formula & space group & functional & calculated minimum vertical gap between the valence and conduction bands [eV] & measured \\
\hline
As$_{2}$S$_{3}$ (arsenic trisulfide) & P6$_{3}$ & HSE06 & 2.53 & As2S3 (phase not stated): smallest direct gap 2.9 eV (single crystal, optical absorption and reflectivity) \\